DFT results

[DFT-PBE] Lu2CuBeO5 in P4/nmm: formation energy from the elements = -2.46 eV/atom
[DFT-r2SCAN] GaFeMn3Se6 in P63: net magnetic moment μ = 0.00 Bohr magnetons per atom
[DFT-HSE06] NO3I in P21: calculated min. direct gap = 2.89 eV
[DFT-r2SCAN] Zn4CsAsP2 in P4/mmm: atomic volume = 22.0 Å³ per atom